crystal	space group	method	Hill shear modulus [GPa]	Young's modulus E in the Hill approximation [GPa]	elastic constant C11 [GPa]	elastic constant C12 [GPa]	elastic constant C44 [GPa]	Poisson's ratio ν_H in the Hill approximation
cubic IrSrCsH₆	No. 216	PET-OMat-S+D3(BJ) (machine-learned potential)	7.55	20.99	53.31	21.18	4.31	0.390